Formula & Symmetry & System & Theory & Remark & Calculated energy band gap [eV] \\
\hline
InGaPSb & Pmm2 & +1.5% uniaxial strain along [100] & SCAN0 & - & 1.4 \\
Al4GeO8 & C2/m & - & DD-r²SCANH & - & 8.0 \\
ZrTaC & R3m & - & SCAN & - & 0.0 \\
CaYIr4 & F-43m & +3% biaxial strain in the (001) plane & HSE06 & - & 0.0 \\
CoAl2 & Fm-3m & - & HISS & - & 0.0 \\
Co5Al4Sn & P4/mmm & - & r²SCAN & - & 0.0 \\
RbMgAuSe2 & P2/c & - & PBEsol & doubtful: it relaxed to a cell whose proportions differ from the given one's by over 8% & 2.0 \\
Pb3MgSe2Te2 & R3m & - & rSCAN & - & 0.8 \\